Computed values

1. Er3BeCrS7 (P63): DFT-r2SCAN mean field temperature without 4f moments 212 K, Curie Weiss temperature without 4f moments -184 K
2. Sm3BeCrS7 (P63): DFT-r2SCAN mean field temperature without 4f moments 179 K, Curie Weiss temperature without 4f moments -153 K